Co (cobalt) [P6₃/mmc], He bound to a monovacancy, ferromagnetic state / r²SCAN on rescaled RPBE geometries (remark: not checked against measurements; this functional tends to overestimate metals' moments) / log10 of the vacancy-to-host-atom ratio at which half of the helium is trapped at 100 °C: -31.2 / log10 of the vacancy-to-host-atom ratio at which half of the helium is trapped at 400 °C: -17.1 / log10 of the vacancy-to-host-atom ratio at which half of the helium is trapped at 800 °C: -10.6